Simulation summary

| formula | symmetry | theory | result |
|---|---|---|---|
| tetragonal YTiSb | I4/mmm, No. 139 | DFT (r2SCAN) | principal EFG component V_zz at the Sb site 2.71 ×10²¹ V/m²; η of the EFG at Sb 0.42; abs(C_Q) for Sb 35.6 MHz; position of the highest-frequency peak in the antimony NQR spectrum 10.3 MHz |
| trigonal CsNaPtBr6 | P312, No. 149 | r²SCAN+rVV10 | principal EFG component V_zz at the Cs site -5.55 ×10²¹ V/m²; η of the EFG at Cs 0.00; abs(C_Q) for Cs 0.461 MHz; position of the highest-frequency peak in the cesium NQR spectrum 0.099 MHz; principal EFG component V_zz at the Na site 0.45 ×10²¹ V/m²; η of the EFG at Na 0.00 |
| rhombohedral InGa2Ge | R-3m, No. 166 | DFT (r2SCAN) | principal EFG component V_zz at the In site -2.18 ×10²¹ V/m²; η of the EFG at In 0.00; abs(C_Q) for In 40.7 MHz; position of the highest-frequency peak in the indium NQR spectrum 6.78 MHz; principal EFG component V_zz at the Ga site 0.81 ×10²¹ V/m²; η of the EFG at Ga 0.00 |
| triclinic C14H28MnN2O12S2 | P-1, No. 2 | r²SCAN+rVV10 | principal EFG component V_zz at the N site 2.36 ×10²¹ V/m²; η of the EFG at N 0.15; abs(C_Q) for N 1.17 MHz; position of the highest-frequency peak in the nitrogen NQR spectrum 0.919 MHz; principal EFG component V_zz at the Mn site 3.82 ×10²¹ V/m²; η of the EFG at Mn 0.25 |
| monoclinic BaCr5S8 | C2/m, No. 12 | DFT (r2SCAN) | principal EFG component V_zz at the Ba site 13.1 ×10²¹ V/m²; η of the EFG at Ba 0.65; abs(C_Q) for Ba 74.5 MHz; position of the highest-frequency peak in the barium NQR spectrum 39.8 MHz |
| orthorhombic LaCoGa | Pnma, No. 62 | DFT (r2SCAN) | principal EFG component V_zz at the La site -8.94 ×10²¹ V/m²; η of the EFG at La 0.86; abs(C_Q) for La 44.5 MHz; position of the highest-frequency peak in the lanthanum NQR spectrum 8.78 MHz; principal EFG component V_zz at the Co site 2.39 ×10²¹ V/m²; η of the EFG at Co 0.13 |
| tetragonal SrAg6Zn2 | P4/mmm, No. 123 | DFT (r2SCAN) | principal EFG component V_zz at the Sr site 0.15 ×10²¹ V/m²; η of the EFG at Sr 0.00; abs(C_Q) for Sr 1.12 MHz; position of the highest-frequency peak in the strontium NQR spectrum 0.186 MHz; principal EFG component V_zz at the Zn site -3.45 ×10²¹ V/m²; η of the EFG at Zn 0.00 |
| orthorhombic HfZrTiRh | Imm2, No. 44 | DFT (r2SCAN) | principal EFG component V_zz at the Rh site 6.10 ×10²¹ V/m²; η of the EFG at Rh 0.27 |
| hexagonal Nd3CoGaS7 | P63, No. 173 | DFT (r2SCAN) | principal EFG component V_zz at the Co site -9.70 ×10²¹ V/m²; η of the EFG at Co 0.36; abs(C_Q) for Co 98.5 MHz; position of the highest-frequency peak in the cobalt NQR spectrum 20.8 MHz; principal EFG component V_zz at the Ga site -0.32 ×10²¹ V/m²; η of the EFG at Ga 0.21 |
| rhombohedral BaMn2(PO4)2 | R-3, No. 148 | r²SCAN+U | principal EFG component V_zz at the Ba site 7.88 ×10²¹ V/m²; η of the EFG at Ba 0.00; abs(C_Q) for Ba 45.0 MHz; position of the highest-frequency peak in the barium NQR spectrum 22.5 MHz; principal EFG component V_zz at the Mn site -0.94 ×10²¹ V/m²; η of the EFG at Mn 0.00 |
| triclinic C17H12ClNO | P-1, No. 2 | r²SCAN+rVV10 | principal EFG component V_zz at the O site -13.0 ×10²¹ V/m²; η of the EFG at O 0.74; abs(C_Q) for O 8.02 MHz; position of the highest-frequency peak in the oxygen NQR spectrum 2.22 MHz; principal EFG component V_zz at the N site -4.32 ×10²¹ V/m²; η of the EFG at N 0.66 |
| orthorhombic MnAl5 | Pmma, No. 51 | DFT (r2SCAN) | principal EFG component V_zz at the Mn site -0.90 ×10²¹ V/m²; η of the EFG at Mn 0.43; abs(C_Q) for Mn 7.16 MHz; position of the highest-frequency peak in the manganese NQR spectrum 2.08 MHz |